First-principles data

r2SCAN predicts that ThCoSi$_{3}$ [#107] has a modulus of rigidity of 78.7 GPa, a Young modulus of 199 GPa, a Poisson's ratio of 0.26, a density ρ of 7.63 g/cm^3, a B of 139 GPa and a universal anisotropy index A^U of 0.05.
r2SCAN predicts that Y$_{2}$Ti$_{4}$Al$_{3}$C$_{3}$ [#15] has a nearest-neighbour bond length d(Ti–C) of 2.11 Å, a nearest-neighbour bond length d(Y–C) of 2.47 Å and a minimum Al–Al interatomic distance of 2.77 Å.